First-principles data

elemental magnesium(100) surface (I4/mmm, tetragonal), terminated by Mg over Mg | r2SCAN meta-GGA | outward relaxation of surface Mg atoms relative to the slab center: 0.01 Å
monoclinic AlNbO4 (C2/m), (010) surface, ending in AlNbO4 over AlNbO4 | r2SCAN meta-GGA | outward relaxation of surface Al atoms relative to the slab center: -0.14 Å | outward relaxation of surface Nb atoms relative to the slab center: -0.06 Å
La2RhAl4Ge2(103) surface (I4/mmm, tetragonal), terminated by La over Al | r2SCAN meta-GGA | outward relaxation of surface La atoms relative to the slab center: -0.17 Å
ferric selenate(001) surface (P2_1/c, monoclinic), terminated by O over O and 2 O | r2SCAN+U | outward relaxation of surface O atoms relative to the slab center: 0.18 Å
BaSnS2(001) surface (P2_1/c, monoclinic), terminated by S over Sn | r2SCAN+rVV10 | outward relaxation of surface S atoms relative to the slab center: -0.35 Å
CaIrIn4(211) surface (Pmma, orthorhombic), terminated by IrIn over Ca | r2SCAN meta-GGA | outward relaxation of surface Ir atoms relative to the slab center: -0.37 Å | outward relaxation of surface In atoms relative to the slab center: -0.23 Å
EuPd2P2 (I4/mmm), (103) surface, ending in Pd over P | r2SCAN meta-GGA | outward relaxation of surface Pd atoms relative to the slab center: -0.21 Å
Sr2Mg(BO3)2(001) surface (C2/m, monoclinic), terminated by Sr over 2 O | r2SCAN meta-GGA | outward relaxation of surface Sr atoms relative to the slab center: -0.14 Å
SrAgAs(10-12) surface (P6_3/mmc, hexagonal), terminated by AgAs over 2 Sr | r2SCAN meta-GGA | outward relaxation of surface Ag atoms relative to the slab center: -0.07 Å | outward relaxation of surface As atoms relative to the slab center: -0.18 Å
SrLa2Ta2N6 (I4/mmm), (101) surface, ending in TaN over N | r2SCAN meta-GGA | outward relaxation of surface Ta atoms relative to the slab center: -0.17 Å | outward relaxation of surface N atoms relative to the slab center: 0.12 Å
beta-RbMnCl3·2H2O(001) surface, terminated by H over Cl | r2SCAN+U | outward relaxation of surface H atoms relative to the slab center: 0.07 Å
Ag2PdF4(213) surface (I4/mmm, tetragonal), terminated by F (out of AgF2) over AgF (out of AgF2) and Pd | r2SCAN meta-GGA | outward relaxation of surface F atoms relative to the slab center: -0.17 Å
KPrSiS4(10-4) surface (P2_1, monoclinic), terminated by K (out of K2Pr2Si2) over S, a half-occupied layer of K2Pr2Si2, 2 S, S, S, S, 2 S, KPr2Si2 (out of K2Pr2Si2) and 2 S | r2SCAN+rVV10 | outward relaxation of surface K atoms relative to the slab center: -0.20 Å
Zr5C4(10-11) surface (R-3m, rhombohedral), terminated by Zr over C, Zr, C, Zr, Zr, C and C | r2SCAN meta-GGA | outward relaxation of surface Zr atoms relative to the slab center: -0.21 Å
Sc2TaRu3(130) surface (Cmmm, orthorhombic), terminated by a half-occupied layer of Ru over Sc2Ta | r2SCAN meta-GGA | outward relaxation of surface Ru atoms relative to the slab center: -0.25 Å
MnSnF6 (R-3), (10-14) surface, ending in F over F | r2SCAN+U | outward relaxation of surface F atoms relative to the slab center: 0.02 Å
Nb2PS10(010) surface (P2_12_12, orthorhombic), terminated by S over 4 S | r2SCAN+rVV10 | outward relaxation of surface S atoms relative to the slab center: -0.11 Å
α-strontium metasilicate(110) surface (C2/c, monoclinic), terminated by a half-occupied layer of Sr over O | r2SCAN meta-GGA | outward relaxation of surface Sr atoms relative to the slab center: -0.19 Å
Ce5Tl3(211) surface (I4/mcm, tetragonal), terminated by Ce over Ce | r2SCAN meta-GGA | outward relaxation of surface Ce atoms relative to the slab center: -0.48 Å
ScHf4N5(0001) surface (R-3m, rhombohedral), terminated by a half-occupied layer of Sc over N | r2SCAN meta-GGA | outward relaxation of surface Sc atoms relative to the slab center: -0.20 Å
Ti2WO6(0001) surface (P-31m, trigonal), terminated by a half-occupied layer of W over 3 O | r2SCAN meta-GGA | outward relaxation of surface W atoms relative to the slab center: -0.57 Å
α-zinc metaphosphate(110) surface, terminated by O over ZnO | r2SCAN meta-GGA | outward relaxation of surface O atoms relative to the slab center: 0.09 Å
orthorhombic barium silicide(010) surface, terminated by Si over Ba2Si2 | r2SCAN meta-GGA | outward relaxation of surface Si atoms relative to the slab center: -0.01 Å
YMg5Rh6 (Cmmm), (001) surface, ending in half a plane of YMg2 over 3 Rh | r2SCAN meta-GGA | outward relaxation of surface Y atoms relative to the slab center: -0.10 Å | outward relaxation of surface Mg atoms relative to the slab center: -0.22 Å